First-principles data

crystal & symmetry & theory & remark & shear modulus (Hill average) [GPa] & Young's modulus (Hill average) [GPa] & elastic constant C11 [GPa] & elastic constant C12 [GPa] & elastic constant C13 [GPa] & elastic constant C33 [GPa] \\
\hline
Fe$_{6}$PtPd & P4/mmm & PET-OMat-S (machine-learned potential) & - & 35.61 & 97.53 & 144.5 & 112.8 & 117.0 & 137.2 \\
NiBi$_{2}$SnO$_{6}$ & R3 & MACE-MPA-0 (machine-learned potential) & - & 48.01 & 124.7 & 199.2 & 113.6 & 51.11 & 138.0 \\
Ta$_{2}$Nb$_{3}$P$_{5}$ & P$\bar{6}$m2 & PET-OMat-S (machine-learned potential) & - & 119.3 & 296.1 & 273.9 & 120.9 & 131.4 & 443.2 \\
RhPtAl$_{2}$ & P4/mmm & SevenNet-0 (machine-learned potential) & doubtful: it relaxed to a cell whose proportions differ from the given one's by over 8% & 28.40 & 81.46 & 224.1 & 198.2 & 197.3 & 227.7 \\